At the r2SCAN level, rock-salt YbO shows an absorptive part of the interband relative permittivity at 0.5 eV of 21, an absorptive part of the interband relative permittivity at 0.75 eV of 23, an absorptive part of the interband relative permittivity at 1 eV of 21, an absorptive part of the interband relative permittivity at 1.25 eV of 14, an absorptive part of the interband relative permittivity at 1.5 eV of 9.9 and an absorptive part of the interband relative permittivity at 2 eV of 6.3.
At the r2SCAN+rVV10 level, C<sub>12</sub>H<sub>18</sub>N<sub>8</sub>O<sub>2</sub> (P-1) shows an oxygen electric field gradient (V<sub>zz</sub>) of 12.1 ×10²¹ V/m², an O-site field-gradient asymmetry parameter of 0.98, an O quadrupolar coupling constant C<sub>Q</sub> (absolute value) of 7.46 MHz and a highest pure quadrupole resonance frequency of oxygen of 1.98 MHz.